ZrTi₂Se₆, 2D form | PET-MAD-S 1.6 (machine-learned potential) (remark: doubtful: the cell and its end members may not have kept one structure) | E_mix (reference: TiSe₂ and ZrSe₂ sheets of the same type) 20.46 meV atom⁻¹
ordered Zr₀.₇₅Ti₀.₂₅Se₂, 2D form | MACE-MPA-0+D3(BJ) (machine-learned potential) (remark: doubtful: the cell and its end members may not have kept one structure) | E_mix (reference: TiSe₂ and ZrSe₂ sheets of the same type) 15.15 meV atom⁻¹